At the r2SCAN level, the (110) surface of Ti5Ga3 [I4/mcm] shows a surface formation energy of 2.09 J/m^2.
According to r2SCAN, Y2ZrN [Immm] has a surface formation energy of the most favourable termination of the easiest face at the N-rich extreme of 1.01 J/m^2 and a work function of the most stable termination of the lowest-energy surface in the N-rich limit of 2.98 eV.
According to r²SCAN (on a learned potential's structures, which DFT didn't relax again where its forces were small, with any size correction from that potential's own relaxations), tristrontium magnesium disilicate [C2/c, No. 15] has a hydrogen interstitial migration energy for three-dimensional diffusion of 1.221 eV.
According to r2SCAN, RhTa11N12 [C2, No. 5] (remark: the magnetic order is undecided) has a net magnetization of 0.00 μ_B/atom.